DFT results

r²SCAN gives Si:Bi (Fd-3m, 3.12 at.% substitutional, N_Bi = 1.5×10²¹ cm⁻³) (neutral dopants in a periodic supercell, undoped r2SCAN lattice parameters, without SOC) (remark: not checked against measurements) a folding-corrected band slope dE/dk at the Fermi surface relative to the undoped band's of 1.01, an unfolded spectral weight at the Fermi wave vector k_F of 90 %, a proportion of the band's wavefunction weight on Bi sites at E = E_F of 8.4 % and a pre-doping band weight on the replaced atom at E_F of 3.1 %. ωB97M-V//ωB97X-D3(BJ) predicts that the gas-phase dissociative ionization e⁻ + ZrMeCl3 → ZrMeCl2⁺ + Cl + 2 e⁻ (remark: not checked against measurements) has a 0 K thermochemical threshold energy of 12.41 eV. HSE06-D3//r²SCAN+rVV10 gives CH3F adsorption on Si(100)-2×1 with a single H on each atom of every dimer (molecular adsorption, coverage 0.85 nm⁻²) (remark: not checked against measurements) an E_ads (negative for stable adsorption) of -0.21 eV. rev-vdW-DF2 predicts that atomic O adsorbed on Si-terminated CoSi2(111) precovered with 16.1 Si per nm² (1.12 nm² cell) has a shortest adsorbate-to-substrate O–Si bond distance of 1.64 angstrom. PW6B95-D3(BJ)//ωB97X-D3(BJ) gives the MoO(CH3)F3···SiF(OSiH3)3 product complex formed from MoOF4 and Si(CH3)(OSiH3)3 in the gas phase (singlet; second reactant: a molecular model of a methyl; surface modeled: a low-k organosilicate) (remark: not checked against measurements) a H − H(separated reactants) at 298 K of -70.7 kJ mol⁻¹. LDA predicts that a bilayer of WSSe (Se-W-S from the bottom) on WSe2 sliding from AbA BaB to AbA CbC stacking (stacking notation starts at the bottom, capitals mark anions, common in-plane lattice imposed on the layers) (remark: not checked against measurements) has a unit-cell parameter of 3.220 angstrom, a change in the electrostatic potential rise from the vacuum below to the vacuum above of 8.0 mV, a switchable vertical polarization in 2D (half the absolute difference in areal dipole density between the two states) of 0.035 pC/m, an energy barrier along the sliding pathway from the AbA BaB-stacked structure of 40.98 meV per unit cell, an area-normalized sliding barrier from the AbA BaB state of 4.564 meV/Å² and a sliding energy barrier from AbA CbC stacking of 1.00 meV per unit cell. optB88-vdW//rev-vdW-DF2 predicts that an overlayer of I atoms on HfSi(210) (Si termination, b < c < a) (slab cell with a surface area of 1.07 nm²) (remark: not checked against measurements; at best metastable in rev-vdW-DF2) has an integral formation energy per adsorbate at 8.4 nm⁻², referred to gaseous I2 of -1.22 eV. one-shot HSE06 on r²SCAN+rVV10 orbitals and geometries predicts that a free-standing (010) slab of polar orthorhombic (Pca21) HfO2 with 6 cation layers (polar axis ∥ c, double-sided NH3 adsorption at 1 per 26 Å² per face) (remark: this method missed its lab check; sensitive to the arrangement of H; the k-mesh can miss a band edge) has an ionisation energy I from bulk E_v (mean of top and bottom faces) of 6.54 eV. HSE06 ΔSCF on r²SCAN geometries gives interstitial Li in wurtzite GaN [P63mc] (charge +1, atom: Li with 3 N at 1.95 Å and 6 Ga at 2.32 to 2.40 Å, part of the defect) (remark: such values missed their lab check, which had only other elements) a Li 1s binding energy minus that of lithium substituting for gallium in charge state -2 of 3.99 eV. rev-vdW-DF2 gives the reaction CH2NCH* → CH2NC* + H* on Ni/Si-terminated NiSi(010) (axes b < a < c) (remark: not checked against measurements) a Δ_rE for separately adsorbed species of 0.38 eV. ωB97M-V//ωB97X-D3(BJ) gives gaseous InH2(NH3) (name: amminedihydridoindium) a contribution of indium 5p atomic orbitals to the molecular orbital that loses an electron on vertical ionization of 55 %, a contribution of indium 5s atomic orbitals to the molecular orbital that loses an electron on vertical ionization of 21 %, a contribution of hydrogen 1s atomic orbitals to the molecular orbital that loses an electron on vertical ionization of 16 %, an ionized-orbital character not attributable to occupied free-atom shells (vertical ionization) of 7 % and a r.m.s. radius of the orbital that loses an electron on vertical ionisation of 1.9 angstrom. rev-vdW-DF2 predicts that cyclo[CCHCHCHCHCH] adsorbed on W(110) (remark: this method missed its lab check) has a formation energy referenced to gas-phase CH4 and H2 of 4.52 eV.